First-principles data

Calculations on HfRu2Al10 in Cmcm with r²SCAN yield a CIELAB lightness L* of 79, a CIE a* of 1, a CIELAB b* (+ yellow, − blue) of 1 and a CIELAB chroma of 1.

With r²SCAN, we obtain for Y5In in P4/mmm a small-sphere absorption in water over the 400–700 nm range of 18 μm²/μm³ and a small-sphere absorption in water over the 700–1350 nm range of 6.0 μm²/μm³.

Calculations on ZrRh4In3 in I4/mmm with r²SCAN yield an In 5p orbital occupancy per atom of 2.1 and an In 5p-band center vs. E_F (occupied states) of -3.79 eV.

With r²SCAN, we obtain for CaPt6Al12 in R-3m (remark: metallic, and in good metals electrons carry most of the heat) a ratio of bulk modulus to shear modulus of 1.82, a longitudinal sound velocity of 5.25 km s⁻¹, a shear-wave speed c_s of 2.96 km s⁻¹, a mean sound speed of 3.29 km s⁻¹, a Debye temperature T_D of 381 K and a κ_L,min of 0.94 W/m-K.

Calculations on Yb4Al6PoO12 in I-43m with r²SCAN yield a Po 6p orbital occupancy per atom of 4.6, a polonium 6p band centre (filled states only, valence band top at zero) of -3.56 eV, an O 2p orbital occupancy per atom of 5.2 and an oxygen 2p band centre (filled states only, valence band top at zero) of -6.74 eV.

Calculations on cubic perovskite RbZnF3 in Pm-3m with r²SCAN yield an average partial charge on rubidium by Bader partitioning of 0.90 e, an average partial charge on zinc by Bader partitioning of 1.51 e and an average partial charge on fluorine by Bader partitioning of -0.81 e.

With r²SCAN, we obtain for Sr3Al2NpO9 in P-3m1 a first-neighbor distance r(Al–O) of 1.88 Å, a first-neighbor distance r(Np–O) of 2.05 Å and a first-neighbor distance r(Sr–O) of 2.62 Å.

Calculations on CaLa2Ni3Pt6 in R-3m with r²SCAN yield a calcium electric field gradient (V_zz) of 2.80 ×10²¹ V/m², a quadrupole asymmetry parameter for calcium of 0.00, a Ca quadrupolar coupling constant C_Q (absolute value) of 2.76 MHz, a maximum calcium nuclear quadrupole resonance (NQR) frequency of 0.592 MHz, a lanthanum electric field gradient (V_zz) of -1.58 ×10²¹ V/m² and a quadrupole asymmetry parameter for lanthanum of 0.00.

With r2SCAN+U+rVV10, we obtain for RuVCl6 in P31m a V quadrupolar coupling constant C_Q (absolute value) of 5.39 MHz and a maximum vanadium nuclear quadrupole resonance (NQR) frequency of 1.15 MHz.

With r2SCAN+U, we obtain for BiU3O4 in P4/mmm a small-sphere absorption in water over the 400–700 nm range of 13 μm²/μm³ and a small-sphere absorption in water over the 700–1350 nm range of 10 μm²/μm³.

Calculations on SrFe3Cl12 in R3c with r2SCAN+U+rVV10 yield an average partial charge on strontium by Bader partitioning of 1.64 e, an average partial charge on iron by Bader partitioning of 1.60 e and an average partial charge on chlorine by Bader partitioning of -0.54 e.

Calculations on Cr3Fe3SiAs2 in P-62m with r²SCAN yield a bulk modulus K of 121 GPa.

With r2SCAN+U+rVV10, we obtain for MnFe2Br8 in C2/m a first-neighbor distance r(Fe–Br) of 2.29 Å and a first-neighbor distance r(Mn–Br) of 2.68 Å.

With r²SCAN, we obtain for Sc4SiTe3 in I4/mmm an unscreened free-carrier plasma energy ħω_p of 3.55 eV, a minimum unscreened plasma energy over polarizations of 2.24 eV, an energy of the lowest plasmon mode of 16.43 eV, a solar absorptivity of the opaque material of 60 %, a light transmittance τ_v of a 10 nm layer of 41 % and a bandwidth of hyperbolic dispersion of 0.00 eV.

With r2SCAN+rVV10, we obtain for C10H16ClN in P21 a mean atomic volume of 9.6 Å³/atom.

Calculations on AgN3O4 in Pbca with r²SCAN yield a first-order pressure coefficient of the electronic gap of -38.0 meV/GPa, a calculated hydrostatic deformation potential of the gap (dE_g/dlnV) of 0.64 eV, a calculated dE_g^dir/d ln V of 0.64 eV and a bulk modulus under hydrostatic loading of 16.9 GPa.

With r²SCAN, we obtain for ScNiPdGa in F-43m a bulk modulus K of 143 GPa.

With r²SCAN, we obtain for CaPd5P in P4/mmm a mean atomic volume of 16.1 Å³/atom.

With r²SCAN, we obtain for NbCo3Ga2 in P4/mmm a CIELAB lightness L* of 76, a CIE a* of -3, a CIELAB b* (+ yellow, − blue) of 4 and a CIELAB chroma of 5.

Calculations on KSeCN in P21/c with r2SCAN+rVV10 yield a DOS effective mass m_d* of the conduction band of 0.84 m0, a CB effective density of states at 300 K of 1.9e+19 cm⁻³, an energy separation between the two lowest conduction bands of 0.07 eV, a m_h* of 3.3 m0, a hole density-of-states effective mass of 4.6 m0 and an effective density of states in the valence band at 300 K of 2.5e+20 cm⁻³.

With r²SCAN, we obtain for MgPdGa4 in Cmcm a small-sphere absorption in water over the 400–700 nm range of 8.8 μm²/μm³ and a small-sphere absorption in water over the 700–1350 nm range of 2.8 μm²/μm³.

Calculations on LaMg11Pt in C2/m with r²SCAN yield a 450 nm reflectance of 66 %, a 550 nm reflectance of 71 %, a 633 nm reflectance of 74 % and a 650 nm reflectance of 74 %.

With r2SCAN+rVV10 shifted to the HSE06 gap, we obtain for CsK(OH)I in P21/m a n_b(589 nm) of 1.71, a RI at 589 nm (42° from the c axis) of 1.72 and an index of refraction at 589 nm along a principal axis tilted 23° from a of 1.72.

Calculations on NiAl3 in Pnma with r²SCAN yield a small-sphere absorption in water over the 400–700 nm range of 9.7 μm²/μm³ and a small-sphere absorption in water over the 700–1350 nm range of 3.3 μm²/μm³.